DFT results

- Cs6SI4 [R-3c, rhombohedral], (11-20) face: r2SCAN+rVV10 ionization potential 3.74 eV
- Bi2(SeO3)2(SeO4) [C2/c, monoclinic], (310) face: DFT (r2SCAN) ionization potential 6.76 eV